Computed values

HSE predicts that Bi3Au4Na2Rb6Sb in Cm has an average distance between Sb and its 2 nearest neighbours of 2.663 Å and an average distance between Bi and its 2 nearest neighbours of 2.743 Å.
HSE predicts that Ag2KCs3SbAs in Pm has an average distance between Sb and its 2 nearest neighbours of 2.710 Å and an average distance between As and its 2 nearest neighbours of 2.541 Å.
HSE gives K8Au4P2BiSb in Imm2 an average distance between Sb and its 2 nearest neighbours of 2.665 Å.